Simulation summary

Within r²SCAN, tetragonal ZrO2 [P42/nmc] (tetragonal phase, tensile loading in the [100] direction, all other stress components relaxed) (remark: past the first instability in r2SCAN) is found to have a transverse strain along [010] at 32.5% tensile strain of -10.8 %, a transverse strain along [010] at 35% tensile strain of -11.0 %, a transverse strain along [010] at 37.5% tensile strain of -11.2 % and a transverse strain along [010] at 40% tensile strain of -11.5 %.